Simulation summary

| crystal | system | functional | remark | density of states at the Fermi level in cation plane 1 [per eV per cation] | density of states at the Fermi level in cation plane 2 [per eV per cation] | density of states at the Fermi level in cation plane 3 [per eV per cation] | density of states at the Fermi level in cation plane 4 [per eV per cation] | density of states at the Fermi level in cation plane 5 [per eV per cation] | density of states at the Fermi level in cation plane 6 [per eV per cation] |
|---|---|---|---|---|---|---|---|---|---|
| ferroelectric Pca2_1 ZrO2(001) film sandwiched between W(110) electrodes under short-circuit conditions | 8 cation planes thick, bcc W strained to fit the film, abrupt single-domain model, polarization counted from cubic fluorite, with 1/2 O removed and 1/2 F added for each outermost cation at its top interface, polarized toward the top interface, planes counted from the interface that the polarization points away from | r2SCAN+rVV10 | not checked against measurements | 0.095 | 0.0056 | 0.00027 | 2.2e-05 | 6.4e-05 | 0.00056 |
| ferroelectric Pca2_1 Hf0.5Zr0.5O2(111) film sandwiched between Ru(0001) electrodes under short-circuit conditions | 6 cation planes thick, ordered alloy, hcp Ru strained to fit the film, abrupt single-domain model, polarization counted from cubic fluorite, with Ta in place of the metal of the electrode's first plane at its top interface, polarized toward the top interface, planes counted from the interface that the polarization points away from | r2SCAN+rVV10 | not checked against measurements; the film became distorted at an interface | 0.092 | 0.0054 | 0.00030 | 0.00032 | 0.0078 | 0.13 |